Compound & Case & Method & Remark & Result \\
\hline
Si(100)-(2×1), with one H on each dimer atom & etch step F2(g) → 2 F (together on a further Si), with the surface's Si-Si and Si-H parted (the first reaction of F2 near the Si-Si dimer bond of (*Si)2(*SiH)SiF), 1.18 nm² cell & r2SCAN+rVV10 & the saddle may be that of another motion & F-F distance at the transition state (a bond that the reaction breaks) 1.42 Å; lower bound on the transition state's imaginary frequency 79 cm-1 \\
AlH₂Cl(a) → AlHCl(a) + H(a) on NiAl(110)-Al/Ni & - & optB88-vdW//rev-vdW-DF2 & this method puts whole depositions too far uphill & reaction energy (each species adsorbed separately) -0.15 eV \\